## Ca₂FeNbO₆ (P4/mmm)
DFT (PBEsol) results
mass per unit volume: 4.655 g/cm³
average nearest-neighbor distance: 2.042 angstrom
unit cell dimension a: 3.881 angstrom
lattice parameter c: 7.695 angstrom
mean distance between the calcium site and the 12 closest atoms: 2.748 angstrom

## As₆Ga₂In₃Sc (Cm)
DFT (PBEsol) results
mass per unit volume: 5.154 g/cm³
average nearest-neighbor distance: 2.526 angstrom
unit cell dimension a: 15.53 angstrom
lattice constant b: 4.187 angstrom
lattice parameter c: 10.13 angstrom
β (conventional cell): 106.8 degrees

## Ca₂Sb (I4/mmm)
DFT (PBE) results
mass per unit volume: 3.497 g/cm³
average nearest-neighbor distance: 3.214 angstrom
unit cell dimension a: 4.784 angstrom
lattice parameter c: 16.76 angstrom
mean distance between the antimony site and the 9 closest atoms: 3.351 angstrom
measured: a = 4.69, c = 16.39 Å (tetragonal); Ca2Sb (I4mm): density = 3.65 g/cm³ (single crystal)

## Si₄TaTi (P2₁/m), P21/m-type order, 33% pairs of dissimilar atoms
DFT-LDA results
mass per unit volume: 6.705 g/cm³
average nearest-neighbor distance: 2.483 angstrom
unit cell dimension a: 6.997 angstrom
lattice constant b: 3.555 angstrom
lattice parameter c: 7.019 angstrom
β (conventional cell): 104.6 degrees

## AuGa₂ (P3̄m1)
DFT (PBEsol) results
mass per unit volume: 10.76 g/cm³
average nearest-neighbor distance: 2.670 angstrom
unit cell dimension a: 3.182 angstrom
lattice parameter c: 5.921 angstrom
mean distance between the gallium site and the 12 closest atoms: 2.946 angstrom

## Cl₃K₂Na (P3̄m1), P3̄m1-type order, 17% pairs of dissimilar atoms
DFT (PBE) results
mass per unit volume: 1.974 g/cm³
average nearest-neighbor distance: 3.062 angstrom
unit cell dimension a: 4.338 angstrom
lattice parameter c: 21.43 angstrom

## HfMoO₈Ti₂ (Imm2)
r2SCAN meta-GGA results
mass per unit volume: 6.159 g/cm³
average nearest-neighbor distance: 1.969 angstrom
unit cell dimension a: 6.586 angstrom
lattice constant b: 6.644 angstrom
lattice parameter c: 6.138 angstrom
mean distance between the molybdenum site and the 6 closest atoms: 2.022 angstrom

## BaSi2O5 (C2/m)
DFT (PBEsol) results
mass per unit volume: 5.016 g/cm³
average nearest-neighbor distance: 1.823 angstrom
unit cell dimension a: 15.32 angstrom
lattice constant b: 3.635 angstrom
lattice parameter c: 9.794 angstrom
β (conventional cell): 95.19 degrees
measured: BaSi2O5 (phase not stated): density = 3.7 g/cm³ (orthorhombic)